formula & symmetry & theory & computed band gap [eV] \\
\hline
SrB2O3F2 & P31m & DFT-HSE06 & 9.16 \\
Li18BeCl20 & P-42m & DFT-r2SCAN & 6.50 \\